Computed values

Q: What does DFT-PBEsol give for Mg on Al's site in CuAl [C2/m] (the 2d Al site, cell with β = 125°) (remark: not checked against measurements)?
A: The formation energy relative to that of Mg's most stable site (extreme Cu-rich limit, where a native defect costs no energy) is 0.20 eV, the formation energy relative to that of Mg's most stable site (extreme Al-rich limit, where a native defect costs no energy) is 0.20 eV and the formation energy relative to that of Mg's most stable site (chemical potentials midway between their two extremes) is 0.20 eV.